First-principles data

According to r2SCAN+rVV10, In₃Bi₂Sb₄S₁₂Cl₃ (C2/m) (remark: without LO-TO splitting) has a highest Γ-point phonon frequency of 308 1/cm. At the r2SCAN+rVV10 level, SnNaN (P6₃mc) (remark: without LO-TO splitting) shows a highest Γ-point phonon frequency of 544 1/cm. At the r2SCAN+rVV10 level, InGeSiAs (Pmn2₁) (remark: without LO-TO splitting) shows a highest Γ-point phonon frequency of 398 1/cm. At the r2SCAN+U level, Ti₇O₁₃ (P1̄) (remark: without LO-TO splitting) shows a highest Γ-point phonon frequency of 809 1/cm. According to r2SCANh, Ta₂Ba₃O₅N₂ (Cmc2₁) (remark: without LO-TO splitting) has a highest Γ-point phonon frequency of 952 1/cm. According to HSE06, Sc₂(CH₂O₂N)(OCN)(OH)₃F (P1) (remark: without LO-TO splitting) has a highest Γ-point phonon frequency of 3823 1/cm. According to HSE06, Zr4TaN7 (C2/m) (remark: without LO-TO splitting) has a highest Γ-point phonon frequency of 787 1/cm. At the r²SCAN level, BeNa₂F₄ (Ama2) (remark: without LO-TO splitting) shows a highest Γ-point phonon frequency of 884 1/cm. According to HSE06+D3, AsTeI (R3m) (remark: without LO-TO splitting) has a highest Γ-point phonon frequency of 236 1/cm. According to r2SCAN+rVV10, ordered Mg₀.₂Hg₀.₈S (I4̄m2) (remark: without LO-TO splitting) has a highest Γ-point phonon frequency of 353 1/cm. According to r2SCAN+U, BiNiO3 (P-1) (remark: without LO-TO splitting) has a highest Γ-point phonon frequency of 559 1/cm. At the r²SCAN level, WMg₂CaN₄ (Pmn2₁) (remark: without LO-TO splitting) shows a highest Γ-point phonon frequency of 924 1/cm. According to r²SCAN, Nb₂MgO₄ (P6₃/mmc) (remark: without LO-TO splitting) has a highest Γ-point phonon frequency of 776 1/cm. According to r2SCANh, ScAgS₂ (Pnma) (remark: without LO-TO splitting) has a highest Γ-point phonon frequency of 363 1/cm. According to r2SCAN0, Rb₂KBa₂W₂O₁₂As (P1̄) (remark: without LO-TO splitting) has a highest Γ-point phonon frequency of 989 1/cm. At the HSE06+D3 level, ordered Sb₂Se₀.₇₅S₂.₂₅ (P1̄) (remark: without LO-TO splitting) shows a highest Γ-point phonon frequency of 343 1/cm.